Calculated properties

Within DFT (PBEsol), a (001) slab of orthorhombic Ca$_3$RhCu [Pmmn] (6.5 Å film) is found to have a computed energy band gap of 0.00 eV.
A (110) slab of tetragonal Sc$_5$RuAl$_4$ [P4/mmm] (4.7 Å film) was studied in optPBE-vdW, where its computed energy band gap equals 0.00 eV.
TiOCl [Pmmn] was studied in rev-vdW-DF2, where its computed energy band gap equals 0.00 eV. In experiments on it, the band gap is 1.8 eV.
Within HISS, a (100) slab of tetragonal Ga$_5$As$_4$Sb [I$\bar{4}$m2] (6.1 Å film) is found to have a computed energy band gap of 0.72 eV.
Within SCAN+rVV10, Cs2WOBr5 [I4mm] is found to have a computed energy band gap of 0.00 eV.
Within HSE12s, tetragonal Sr$_2$RuCoSi$_2$ [P$\bar{4}$m2] is found to have a computed energy band gap of 0.00 eV.
Within HSE03, monoclinic Ag$_2$Zn$_2$InGa [Pm] is found to have a computed energy band gap of 0.00 eV.
Within SCAN, orthorhombic Li$_4$ZnCdGe$_2$S$_8$ [Amm2] is found to have a computed energy band gap of 2.56 eV.
Within DFT (r2SCAN), a film, in (10$\bar{1}$0) orientation, of LiYCu$_2$P$_2$ (about 14 Å thick, with Au for the outermost Cu) is found to have a computed energy band gap of 0.00 eV.
A (10$\bar{1}$0) slab of hexagonal YPt$_2$Sn [P6$_3$/mmc] (7.8 Å film) was studied in hybrid DFT (HSE06), where its computed energy band gap equals 0.00 eV.
Within DFT (PBEsol), the (100) surface of K2CdGeSe4 [I-4] (3.8 Å film) is found to have a computed energy band gap of 1.51 eV.
orthorhombic CaPdO$_3$ [Cmcm] was studied in DFT (r2SCAN), where its computed energy band gap equals 1.01 eV.